Computed values

Q: What does PET-OMAD-S (machine-learned potential) give for Ti3Hf4N7 in #12 (uniaxial strain ∥ [010]: -2%)?
A: The volume is 10.5 Å³ per atom.